Hg1 S3 Zn2 (P21) by hybrid DFT (HSE06) -> lattice parameter along the a axis 3.929 Å, length of lattice vector b 6.433 Å, lattice parameter c 10.53 Å, crystal density 5.429 g cm⁻³, ⟨dNN⟩ 2.381 Å, conventional unit cell angle β 100.7 °
Au3 Cu1 (Pm-3m), Co dopant on an Au site (CoAu), on 1 of 24 sublattice sites by DFT (r2SCAN) -> lattice parameter along the a axis 3.999 Å, avg. dopant–NN distance (12 neighbors) 2.778 Å, relative change in volume per atom -0.955 %
ordered BeS0.5Se0.5 (P-4m2), As dopant on a S site (AsS), 25% As doping by DFT (r2SCAN) -> lattice parameter along the a axis 3.597 Å, lattice parameter c 4.987 Å, avg. dopant–NN distance (4 neighbors) 2.220 Å, relative change in volume per atom 2.253 %
F1 H4 Mn1 O5 P1 (P-1), Cr dopant on a Mn site (CrMn), on 1 of 4 sublattice sites by r2SCAN+rVV10 -> lattice parameter along the a axis 5.415 Å, length of lattice vector b 5.681 Å, lattice parameter c 7.811 Å, avg. dopant–NN distance (6 neighbors) 2.153 Å, relative change in volume per atom -0.405 %
Pd5 Ti4 Zn1 (P4/mmm), Au dopant on a Pd site (AuPd) (site 3 of 3), on 1 of 20 sublattice sites by DFT (r2SCAN) -> lattice parameter along the a axis 2.826 Å, lattice parameter c 18.90 Å, avg. dopant–NN distance (12 neighbors) 2.777 Å, relative change in volume per atom 0.441 %
As1 Bi1 Ca4 O1 (I4mm), F dopant on an O site (FO), on 1 of 5 sublattice sites by DFT (r2SCAN) -> lattice parameter along the a axis 4.618 Å, lattice parameter c 16.41 Å, avg. dopant–NN distance (5 neighbors) 2.411 Å, relative change in volume per atom 0.610 %
Al9 Nb1 Ti2 (C2/m), Ge dopant on an Al site (GeAl) (site 2 of 5), on 1 of 27 sublattice sites by DFT (r2SCAN) -> lattice parameter along the a axis 9.381 Å, length of lattice vector b 3.818 Å, lattice parameter c 11.47 Å, avg. dopant–NN distance (12 neighbors) 2.823 Å, relative change in volume per atom -0.253 %
Si2GeSn (I212121), Ga substituting for Si (next to 2 Ge and 2 Si), 1 in 16 by DFT (r2SCAN) -> lattice parameter along the a axis 5.755 Å, length of lattice vector b 5.757 Å, lattice parameter c 11.68 Å, avg. dopant–NN distance (4 neighbors) 2.444 Å, relative change in volume per atom 0.443 %
LuCuSi (P63/mmc), Ca substituting for Lu, 1 in 8 by DFT (r2SCAN) -> lattice parameter along the a axis 4.069 Å, lattice parameter c 7.373 Å, avg. dopant–NN distance (12 neighbors) 3.027 Å, relative change in volume per atom 1.484 %
B3 Nb2 (Cmcm) by DFT (r2SCAN) -> lattice parameter along the a axis 3.307 Å, length of lattice vector b 19.50 Å, lattice parameter c 3.126 Å
Al1 C3 Ti2 W2 (P-6m2), N dopant on a C site (NC) (next to 6 Ti), 5.56% N doping by DFT (r2SCAN) -> lattice parameter along the a axis 3.051 Å, lattice parameter c 23.63 Å, avg. dopant–NN distance (6 neighbors) 2.119 Å, relative change in volume per atom -0.125 %
TlSe-type In0.5Ga0.5Se (I4/mcm), Cd dopant on a Ga site (CdGa), on 1 of 8 sublattice sites by DFT (r2SCAN) -> lattice parameter along the a axis 8.138 Å, lattice parameter c 6.205 Å, avg. dopant–NN distance (4 neighbors) 2.629 Å, relative change in volume per atom -0.584 %
As2 Bi1 La4 (P21/m), Al dopant on an As site (AlAs), on 1 of 8 sublattice sites by DFT (r2SCAN) -> lattice parameter along the a axis 4.464 Å, length of lattice vector b 14.61 Å, lattice parameter c 7.550 Å, avg. dopant–NN distance (6 neighbors) 3.113 Å, relative change in volume per atom 1.014 %
Nb1 Pt1 S6 Sn1 (P3m1) by r2SCAN+rVV10 -> lattice parameter along the a axis 3.531 Å, lattice parameter c 17.15 Å
Cd8SSe3Te4 (P3m1), As substituting for Se (site 2 of 3), 1 in 9 by DFT (r2SCAN) -> lattice parameter along the a axis 4.447 Å, lattice parameter c 29.39 Å, avg. dopant–NN distance (4 neighbors) 2.592 Å, relative change in volume per atom -0.200 %
Heusler TiCo2Al (Fm-3m), Sc substituting for Ti, 1 in 8 by DFT (r2SCAN) -> lattice parameter along the a axis 5.814 Å, avg. dopant–NN distance (8 neighbors) 2.573 Å, relative change in volume per atom 0.788 %